CuSnAs (P3m1); DFT-r2SCAN; hyperbolic bandwidth 0.23 eV; interband ε2 averaged over 800–2500 nm 14
CoNi2B (Cmcm); DFT-r2SCAN; hyperbolic bandwidth 0.00 eV; interband ε2 averaged over 800–2500 nm 42
AuWNb₁₄ (Cmmm); DFT-r2SCAN; hyperbolic bandwidth 0.00 eV; interband ε2 averaged over 800–2500 nm 62
Nb₅Ti (Cmmm); DFT-r2SCAN; hyperbolic bandwidth 0.00 eV; interband ε2 averaged over 800–2500 nm 43